{"compound": "Cu8SiSe6", "space_group": "Pmn21", "method": "r2SCAN", "electrons per atom (filled shells, Cu 3d)": 9.8, "band centre from the valence band top (filled shells, Cu 3d) [eV]": -2.23, "electrons per atom (filled shells, Si 3p)": 2.3, "electrons per atom (filled shells, Se 4p)": 4.8, "band centre from the valence band top (filled shells, Se 4p) [eV]": -4.24}
{"compound": "Cs₂Cu₃HfF₁₂", "space_group": "R-3m", "method": "r2SCAN", "gap slope with pressure [meV/GPa]": -6.7, "theoretical gap slope with log volume [eV]": 0.26, "theoretical least direct gap slope with log volume [eV]": 0.26, "log moment slope with log volume": -0.03, "hydrostatic bulk modulus [GPa]": 38.7}